Cd substituting for Y in YVO4 [I41/amd] (25% Cd) was studied in rSCAN (remark: doubtful), where its net spin magnetic moment per cell equals 1 μ_B.
Within PBEsol, a P_C center in β-SiC (1 in 16) (remark: doubtful) is found to have a net spin magnetic moment per cell of 0.326 μ_B and a maximum local spin moment of 0.003 μ_B.
A Ga_Hg center in a sheet of HgSO4 (1 in 4) was studied in PBE, where its net spin magnetic moment per cell equals 1 μ_B.
A H_O center (site 4 of 5) in monoclinic SiO2 [C2, monoclinic] (1 in 16) was studied in LAK, where its net spin magnetic moment per cell equals 1 μ_B and its maximum local spin moment equals 0.215 μ_B.